Crystal	Symmetry	System	Method	Remark	Result
NiCuAl	F-43m	(110) surface, 9.9 Å film	LDA	-	electronic DOS in a window of about ±0.2 eV centered on the Fermi energy 0.485 states/eV per atom
MnCoNi	P3m1	-	GGA-PBEsol	-	electronic DOS in a window of about ±0.2 eV centered on the Fermi energy 1.537 states/eV per atom; mean Fermi velocity ⟨vF⟩ 2.561 10⁵ m/s; near-EF spin polarization 3.43 %; largest on-site spin moment 0.759 μ_B
NaTiWO4	P3m1	-	LDA	-	electronic DOS in a window of about ±0.2 eV centered on the Fermi energy 0.464 states/eV per atom; near-EF spin polarization 26.88 %; largest on-site spin moment 0.553 μ_B
fcc lanthanum (001)	-	10.3 Å film	GGA-PBEsol	-	electronic DOS in a window of about ±0.2 eV centered on the Fermi energy 1.878 states/eV per atom
TaP4 (001)	C2/c	11.1 Å film	GGA-PBE	-	electronic DOS in a window of about ±0.2 eV centered on the Fermi energy 0.395 states/eV per atom
LaY (11-20)	P3m1	7.4 Å film	r²SCAN	-	electronic DOS in a window of about ±0.2 eV centered on the Fermi energy 1.717 states/eV per atom
ScZn3 (0001)	P6_3/mmc	6.6 Å film	AM05	doubtful	electronic DOS in a window of about ±0.2 eV centered on the Fermi energy 0.385 states/eV per atom
NbMo2CN2 (11-20)	P3m1	7.3 Å film	r²SCAN	-	electronic DOS in a window of about ±0.2 eV centered on the Fermi energy 0.455 states/eV per atom